First-principles data

[r2SCAN+rVV10] C₃₀H₂₈CuN₈O₆S₂(010) surface [P1̄, #2], terminated by S over C, N, H (out of H₂N), Cu, C, HN (out of H₂N) and C, from the bulk band edges: conduction band minimum below the vacuum level = 4.85 eV
[hybrid DFT (HSE06)] MoBa₃O₆(111̄) surface [C2/m, #12], terminated by O over Ba, from the bulk band edges: conduction band minimum below the vacuum level = 1.32 eV
[DFT (r2SCAN)] K2NiF4-type dicalcium silicate(001) surface, terminated by O over Ca, from the bulk band edges: conduction band minimum below the vacuum level = -0.85 eV
[hybrid DFT (HSE06)] Ga₂Sr₂S₅(001) surface [Pbca, #61], terminated by half a plane of Sr over half a plane of Sr and S, from the bulk band edges: conduction band minimum below the vacuum level = 1.66 eV
[DFT (r2SCAN)] Sc₇CoCl₁₂(112̄0) surface [R3̄, #148], terminated by Cl over Cl, from the bulk band edges: conduction band minimum below the vacuum level = 3.96 eV
[hybrid DFT (HSE06)] AgS2O6F2 [P21/c], (100) surface, ending in O over SOF, from the bulk band edges: conduction band minimum below the vacuum level = 7.64 eV
[hybrid DFT (HSE06)] orthorhombic SrPbO3 [Pnma], (001) surface, ending in 2 O over O, from the bulk band edges: conduction band minimum below the vacuum level = 5.23 eV
[DFT (r2SCAN)] AlVO₄ (aluminum vanadate) [P1̄, #2], (011̄) face, terminated by O over 2 O, from the bulk band edges: conduction band minimum below the vacuum level = 4.26 eV
[DFT (r2SCAN)] Ta₄Sr₅O₁₅(101̄0) surface [P3̄c1, #165], terminated by O over Sr₂TaO₂, from the bulk band edges: conduction band minimum below the vacuum level = 2.06 eV
[r2SCAN+rVV10] C₁₆H₂₀CoN₁₄S₂(010) surface [P1̄, #2], terminated by H (out of 3 H) over 2 H (out of H₂N₂), C (out of CH), C, H (out of CH), 2 N (out of H₂N₂), 2 H (out of 3 H) and CHN, from the bulk band edges: conduction band minimum below the vacuum level = 2.51 eV
[hybrid DFT (HSE06)] Bi₂O₆Se(111) surface [Ccce, #68], terminated by O over 2 Bi, from the bulk band edges: conduction band minimum below the vacuum level = 3.42 eV
[r2SCAN+U] Ti₄SrO₈(001) surface [C2/m, #12], terminated by half a plane of Sr over 4 O, from the bulk band edges (remark: The ionisation energy lies outside the usual range, so it may be wrong): conduction band minimum below the vacuum level = 0.68 eV